Computed values

Formula  Symmetry  Case  Method  Result
InVO4  Cmcm  +1.5% shear strain between [010] and [001]  HSE  mean distance to the nearest neighbour 1.766 Å; shortest distance from O to its first shell of neighbours 1.642 Å; longest distance from O to its first shell of neighbours 1.766 Å
Mg2HfO4  C2/m  -  r²SCAN  lattice constant a 10.98 Å; lattice constant b 3.302 Å; lattice constant c 5.133 Å; density 5.416 g/cm³; mean distance to the nearest neighbour 1.979 Å; β of the conventional cell 106.4 °